{"formula": "beta-trisilicon tetranitride", "sg": "P6_3/m", "case": "O interstitial defect complexed with a Hf-on-Si substitution, net spin 1 μB at charge -1 and 0 μB at charge -2, in a metastable form at charge -1", "xc": "r2SCAN + one-dimensional multiphonon theory with HSE06 coupling", "remark": "one charge is never the lowest (negative U); from an extrapolated curve; other routes probably dominate; near or past the s-wave limit, so it only shows fast capture; such values missed their lab check badly, and real capture can be far faster", "direct multiphonon capture cross-section at 300 K (hole capture at charge -2) [cm²]": 8.7e-14}